DFT results

Within r²SCAN, a vacant O site near the interface of amorphous Al2O3 on bixbyite-phase In2O3(001) (0.1 Å into the bixbyite In2O3 from interface 2, at a site bonded to 1 Al + 2 In) (remark: one site in one model; the same calculation in HSE06 missed its lab check) is found to have an effective Hubbard correlation energy U of the defect at charge +1 of -0.25 eV. interstitial O near the a-La2O3/a-SiO2 interface (2.0 Å into the amorphous SiO2 from interface 1, bonded to 1 La + 1 O + 1 Si at charge 0, bonded to 2 Si at charge -2) was studied in r²SCAN (remark: one site in one model; includes a wider rearrangement of the stack; the defect moves or rebonds away from this site; not converged with the cell's size; its depth differs with its charge; the same calculation in HSE06 missed its lab check), where its effective Hubbard correlation energy U of the defect at charge -1 equals -1.61 eV. a Ga vacancy near the interface between Al2SiO5 and GaN(0001) (6.1 Å deep in GaN from interface 1, the Ga-polar (0001) face of GaN in contact with Al2SiO5, 4-fold N coordinated) was studied in HISS (remark: one site in one model; a broken-symmetry spin state; the same calculation in HSE06 missed its lab check), where its effective Hubbard correlation energy U of the defect at charge 0 equals 0.53 eV. interstitial O near a-SiO2 on a-InGaZnO4, model 2 (depth of 1.9 Å in amorphous SiO2 from interface 2, 1 O neighbor(s) in charge state +1, 1 In and 1 Si neighbor(s) in charge state -2) was studied in TASK (remark: one site in one model; includes a wider rearrangement of the stack; the defect moves or rebonds away from this site; not converged with the cell's size; the same calculation in HSE06 missed its lab check), where its effective Hubbard correlation energy U of the defect at charge 0 equals 0.45 eV and its effective Hubbard correlation energy U of the defect at charge -1 equals -1.26 eV. interstitial O near the interface of SiO2 on 4H-SiC(11-20) (1.7 Å into the 4H-SiC from interface 2, bonded to 3 Si at charge +2, bonded to 1 C + 1 Si at charge -2) was studied in TASK (remark: one site in one model; includes a wider rearrangement of the stack; the defect moves or rebonds away from this site; the same calculation in HSE06 missed its lab check), where its effective Hubbard correlation energy U of the defect at charge 0 equals 2.32 eV. Within HISS, an Al vacancy near the interface of Si3N4 on polar Al0.25Ga0.75N surfaces (3.9 Å into the Al0.25Ga0.75N from interface 2 (N-face (000-1) Al0.25Ga0.75N against Si3N4), site bonded to 4 N) (remark: one site in one model; a nearby site is lower; a lower state of another sort isn't counted; the same calculation in HSE06 missed its lab check) is found to have an effective Hubbard correlation energy U of the defect at charge -1 of 0.61 eV. Within r²SCAN, interstitial O near the a-HfO2/a-In3GaZn2O8 interface (depth of 5.4 Å in amorphous In3GaZn2O8 from interface 2, 2 O neighbor(s) in charge state +2, 2 In and 1 Zn neighbor(s) in charge state -2) (remark: one site in one model; its depth differs with its charge; the same calculation in HSE06 missed its lab check) is found to have an effective Hubbard correlation energy U of the defect at charge +1 of -0.26 eV. a regular Si atom (as a self-trapping site) near the interface of SiO2 on Si3N4 (5.4 Å from interface 1 in a-Si3N4, coordinated by 4 N) was studied in HSE (remark: one site in one model; the carrier is trapped on other atoms nearby; not converged with the cell's size; this method missed its lab check), where its effective Hubbard correlation energy U of the defect at charge -1 equals 0.72 eV.